Calculated properties

According to DD-PBE0 on HSE06 geometries, sodium on the aluminum site in AlN (charge 0, spin 1, about Cs symmetry, nucleus: N with 3 Al at 1.81 to 1.82 Å and 1 Na at 2.15 Å, 3.6 Å from the atom with the most spin) has an isotropic ¹⁴N hyperfine coupling a of 1.14 MHz, an axial ¹⁴N hyperfine coupling b (A∥ = a + 2b) of 1.53 MHz, a quadrupole coupling eQVzz/h of ¹⁴N of -0.39 MHz and a net spin on the atom (in its Voronoi cell) of 0.063 electrons.